With r2SCAN with semicore states, we obtain for an O atom (bonded to 1 In and 2 Ga at 1.90 to 2.17 Å) in amorphous InGaZnO4 quenched at 270 K/ps (defect-free, melt-quenched sample 5) (remark: such values missed their lab check; a learned potential made the glass) a ¹⁷O quadrupole coupling C_Q (eQV_zz/h) of 3.57 MHz.